Task: estimate the binary-encounter-Bethe (BEB) theory on Hartree-Fock orbitals with an ωB97M-V threshold result for gaseous MgH(vinyl) (name: hydrido(vinyl)magnesium) (remark: not checked against measurements).
Answer: peak total electron-impact ionization cross section 8.66 Å² and electron energy at the peak of the ionization cross section 60 eV

Q: What does transition-state theory on r2SCAN+rVV10 give for the reaction MoO2Cl* + H2 → MoHOCl(OH)* on amorphous TiO2 with 4.1 OH per nm², carrying the product of O-H* + MoO2Cl2 → O-MoO2Cl* + HCl (1.46 nm² cell, gas at 10 Pa) (remark: not checked against measurements; one patch of a glass that a learned potential made; the precursor's own reaction is doubtful; the product can fall back, so it assumes a further step that takes 1 s; with estimated vibrations)?
A: The log10 of the net rate per site in s⁻¹, ignoring competing reactions (150 °C) is -15.5, the log10 of the net rate per site in s⁻¹, ignoring competing reactions (250 °C) is -13.3, the log10 of the net rate per site in s⁻¹, ignoring competing reactions (350 °C) is -13.1 and the log10 of the net rate per site in s⁻¹, ignoring competing reactions (450 °C) is -13.0.

Task: estimate the ωB97X-D3(BJ) result for gaseous Zn(MeCp)2⁺ (doublet, cation of: bis(methylcyclopentadienyl)zinc).
Answer: shortest Zn-C distance (center to ligand) 2.048 Å, longest Zn-C distance (center to ligand) 3.361 Å and MeCp-Zn-MeCp angle 144 degrees

Q: What does r²SCAN give for N on Si's site next to interstitial C in diamond cubic Si (Fd-3m) (charge -1, C1 symmetry, atom: the defect's C, with 4 Si as neighbours)?
A: The single-atom (Einstein) wavenumber (stiffest axis, with all other atoms held) is 609 cm-1, the single-atom (Einstein) wavenumber (middle axis, with all other atoms held) is 578 cm-1 and the single-atom (Einstein) wavenumber (softest axis, with all other atoms held) is 535 cm-1.

Q: What does PBEsol + Boltzmann transport with a constant mean free path give for BaPd2As2 (P4/mmm) (r2SCAN structure) (remark: not checked against measurements)?
A: The transverse orbital magnetoresistance Δρ/ρ (averaged over three axes, with field times mean free path at 100 T nm) is 1.2 %, the transverse orbital magnetoresistance Δρ/ρ (averaged over three axes, with field times mean free path at 1000 T nm) is 24 %, the longitudinal orbital magnetoresistance Δρ/ρ (averaged over three axes, with field times mean free path at 100 T nm) is 0.23 % and the longitudinal orbital magnetoresistance Δρ/ρ (averaged over three axes, with field times mean free path at 1000 T nm) is 3.7 %.

Q: What does DD-PBE0 on HSE06 geometries give for a gallium monovacancy (VGa) in GaP (charge -1, spin 1, about C3v symmetry, nucleus: P with 3 Ga at 2.34 to 2.36 Å, with the most spin, mean of 3 alike) (remark: the isotropic part lacks core polarization)?
A: The isotropic ³¹P hyperfine coupling a is 210 MHz and the axial ³¹P hyperfine coupling b (A∥ = a + 2b) is 69.2 MHz.

Q: What does scalar-relativistic LDA give for a single gas-phase pair of neutral N and Pt atoms (lowest-energy state found, zero impact parameter, as a function of c.m. collision energy) (remark: not checked against measurements; lacks spin-orbit coupling, which matters here)?
A: The distance of closest approach (at 1 eV) is 1.304 Å, the distance of closest approach (at 3 eV) is 1.269 Å, the distance of closest approach (at 10 eV) is 1.184 Å, the distance of closest approach (at 30 eV) is 1.050 Å and the distance of closest approach (at 100 eV) is 0.856 Å.

Task: estimate the PBEsol + a Boltzmann size-effect model result for L11 PtCu (R-3m) (averaged over orientations, single crystal with fully diffuse surfaces) (remark: not checked against measurements; its bulk resistivity comes from a calculation that missed its lab check).
Answer: square-wire resistivity at 295 K (5 nm wide) 22.6 μΩ cm, square-wire resistivity at 295 K (10 nm wide) 13.0 μΩ cm, square-wire resistivity at 295 K (20 nm wide) 8.09 μΩ cm and square-wire resistivity at 295 K (50 nm wide) 5.15 μΩ cm